DFT results

At the r2SCAN level, the tin carbide Sn7C (Pmm2, no. 25) shows a D(E) averaged from about 0.2 eV below to about 0.2 eV above EF of 0.147 states/eV per atom.

According to HSE12s, the zirconium copper boride Zr2CuB2 (Cmmm, no. 65) has a D(E) averaged from about 0.2 eV below to about 0.2 eV above EF of 0.396 states/eV per atom.

At the HSE06 level, the titanium vanadium carbide TiVC (P4/nmm, no. 129) shows a D(E) averaged from about 0.2 eV below to about 0.2 eV above EF of 0.476 states/eV per atom.

According to PBEsol, Ti2GeSi2 (Immm, no. 71) (on the lattice of Ti2PtSi2) has a D(E) averaged from about 0.2 eV below to about 0.2 eV above EF of 0.692 states/eV per atom, a direction-averaged Drude plasma frequency of 4.751 eV and an orientationally averaged ρλ figure of merit of 10.01 10⁻¹⁶ Ω m².

At the PBEsol level, SrPdAl3 intermetallic (I4mm, no. 107) (+2.25% shear strain between [001] and [110]) shows a D(E) averaged from about 0.2 eV below to about 0.2 eV above EF of 0.459 states/eV per atom, an elastic strain energy of 1.273 meV per atom and a shear stress of 0.909 GPa.

According to PBEsol, SnMg4C2Sb (P-6m2, no. 187) has a D(E) averaged from about 0.2 eV below to about 0.2 eV above EF of 0.688 states/eV per atom.

At the HSE06 level, TiCu2Al intermetallic (P4/mmm, no. 123) shows a D(E) averaged from about 0.2 eV below to about 0.2 eV above EF of 0.574 states/eV per atom and a mean magnitude of the group velocity on the Fermi surface of 5.196 10⁵ m/s.

According to HSE06, δ-Al3Ni2 (P-3m1) (-1% uniaxial strain along [11-20]) has a D(E) averaged from about 0.2 eV below to about 0.2 eV above EF of 0.205 states/eV per atom, an elastic strain energy of 0.920 meV per atom and an applied uniaxial stress (σ > 0 for tension) of -2.200 GPa.

At the WC+SOC level, CaPd5 intermetallic (P6/mmm, no. 191) shows a D(E) averaged from about 0.2 eV below to about 0.2 eV above EF of 0.868 states/eV per atom.

At the HSEsol level, ordered Mg0.5Zn0.5Rh (Fm-3m, no. 225) (on the lattice of MgRh2Si) shows a D(E) averaged from about 0.2 eV below to about 0.2 eV above EF of 0.375 states/eV per atom and a mean magnitude of the group velocity on the Fermi surface of 9.119 10⁵ m/s.

At the r2SCAN level, Pd2Au intermetallic (Immm, no. 71) shows a D(E) averaged from about 0.2 eV below to about 0.2 eV above EF of 1.358 states/eV per atom, a mean magnitude of the group velocity on the Fermi surface of 2.818 10⁵ m/s, a direction-averaged Drude plasma frequency of 6.111 eV, an orientationally averaged ρλ figure of merit of 7.072 10⁻¹⁶ Ω m² and an energy relative to the I4/mmm phase of -6.62 meV per atom.

According to rVV10, the hafnium selenide Hf3Se2 (I4/mmm, no. 139) has a D(E) averaged from about 0.2 eV below to about 0.2 eV above EF of 0.333 states/eV per atom, a GH of 44.11 GPa, an isotropic Young's modulus in the Voigt–Reuss–Hill (VRH) scheme of 107.4 GPa, an elastic tensor component C11 of 177.9 GPa, an elastic tensor component C12 of 89.85 GPa and an elastic tensor component C13 of 26.81 GPa.

At the LDA level, Pd4S (tetrapalladium sulfide) (P-421c, no. 114) (+2% uniaxial strain along [110], other dimensions held) shows a D(E) averaged from about 0.2 eV below to about 0.2 eV above EF of 0.557 states/eV per atom.

At the TM level, CoB (cobalt monoboride) (Pnma, no. 62) shows a D(E) averaged from about 0.2 eV below to about 0.2 eV above EF of 0.219 states/eV per atom.

According to r2SCAN, T′-La2CuO4 (I4/mmm) (+1% biaxial strain in the (001) plane) has a D(E) averaged from about 0.2 eV below to about 0.2 eV above EF of 0.111 states/eV per atom, an elastic strain energy of 2.894 meV per atom and a direction-averaged in-plane stress σip (positive for tension) of 3.183 GPa.

According to vdW-DF-C09, the titanium vanadium sulfide TiVS4 (P2/m, no. 10) has a D(E) averaged from about 0.2 eV below to about 0.2 eV above EF of 0.586 states/eV per atom, a DOS spin polarization near EF of 14.09 % and a largest local magnetic moment (spin contribution) of 0.253 μB.

At the r²SCAN-L level, B2 NiMn (Pm-3m) shows a D(E) averaged from about 0.2 eV below to about 0.2 eV above EF of 0.716 states/eV per atom, a mean magnitude of the group velocity on the Fermi surface of 3.313 10⁵ m/s, a DOS spin polarization near EF of -56.51 % and a largest local magnetic moment (spin contribution) of 3.697 μB.

According to HSE06, the titanium niobium ruthenium nitride TiNb2RuN4 (P-3m1, no. 164) (on the lattice of TiMo2RuN4) has a D(E) averaged from about 0.2 eV below to about 0.2 eV above EF of 0.495 states/eV per atom.

At the HISS level, TiTaSi2As2 (P4mm, no. 99) shows a D(E) averaged from about 0.2 eV below to about 0.2 eV above EF of 0.221 states/eV per atom.

At the rVV10 level, SrAgPd2Ga (I-4m2) shows a D(E) averaged from about 0.2 eV below to about 0.2 eV above EF of 0.420 states/eV per atom.

According to PBEsol, MgTiCuIn intermetallic (P4mm, no. 99) has a D(E) averaged from about 0.2 eV below to about 0.2 eV above EF of 0.782 states/eV per atom, a mean magnitude of the group velocity on the Fermi surface of 2.692 10⁵ m/s, a GH of 42.39 GPa, an isotropic Young's modulus in the Voigt–Reuss–Hill (VRH) scheme of 108.5 GPa, an elastic tensor component C11 of 127.3 GPa and an elastic tensor component C12 of 59.72 GPa.

According to r2SCAN, V2Co3Ni (Cmmm) (at 5 GPa) has a D(E) averaged from about 0.2 eV below to about 0.2 eV above EF of 1.103 states/eV per atom.

According to r2SCAN, SrCa2Cu intermetallic (P4mm, no. 99) has a D(E) averaged from about 0.2 eV below to about 0.2 eV above EF of 0.904 states/eV per atom, a mean magnitude of the group velocity on the Fermi surface of 3.582 10⁵ m/s, a direction-averaged Drude plasma frequency of 3.615 eV, a basal-plane Drude plasma energy ħω_p of 3.457 eV, a free-carrier plasma energy in the c direction of 3.912 eV and an orientationally averaged ρλ figure of merit of 19.49 10⁻¹⁶ Ω m².

According to sX-LDA, YAg5Sb (P4/mmm) has a D(E) averaged from about 0.2 eV below to about 0.2 eV above EF of 0.485 states/eV per atom.

According to HISS, ZrMoW4 intermetallic (F-43m, no. 216) has a D(E) averaged from about 0.2 eV below to about 0.2 eV above EF of 0.549 states/eV per atom.

At the r2SCAN level, FeNiP (P-62m) (+3.6% shear strain between [11-20] and [0001]) shows a D(E) averaged from about 0.2 eV below to about 0.2 eV above EF of 0.610 states/eV per atom, a DOS spin polarization near EF of -35.90 %, a largest local magnetic moment (spin contribution) of 2.383 μB, an elastic strain energy of 3.917 meV per atom and a shear stress of 3.185 GPa.

At the r²SCAN+rVV10+SOC level, the lanthanum palladium tin silicide LaPdSn2Si (I4mm, no. 107) shows a D(E) averaged from about 0.2 eV below to about 0.2 eV above EF of 0.246 states/eV per atom.

According to OFR2, the silver ruthenium bromide Ag2RuBr6 (Fm-3m, no. 225) (on the lattice of K2RuBr6) has a D(E) averaged from about 0.2 eV below to about 0.2 eV above EF of 0.468 states/eV per atom, a DOS spin polarization near EF of -98.83 % and a largest local magnetic moment (spin contribution) of 1.348 μB.

According to HSE06, V8Rh (I4/mmm) (+1.2% uniaxial strain along [001]) has a D(E) averaged from about 0.2 eV below to about 0.2 eV above EF of 0.779 states/eV per atom, an elastic strain energy of 1.330 meV per atom and an applied uniaxial stress (σ > 0 for tension) of 3.096 GPa.

At the HSE06 level, the vanadium cobalt selenide V6CoSe2 (P-62m, no. 189) shows a D(E) averaged from about 0.2 eV below to about 0.2 eV above EF of 0.534 states/eV per atom.

According to vdW-DF-cx, CaRh2Zn2B (P4/mmm) has a D(E) averaged from about 0.2 eV below to about 0.2 eV above EF of 0.366 states/eV per atom.

At the rev-vdW-DF2 level, TiMnPb intermetallic (P63/mmc, no. 194) (remark: doubtful) shows a D(E) averaged from about 0.2 eV below to about 0.2 eV above EF of 0.940 states/eV per atom, a DOS spin polarization near EF of -13.89 % and a largest local magnetic moment (spin contribution) of 3.178 μB.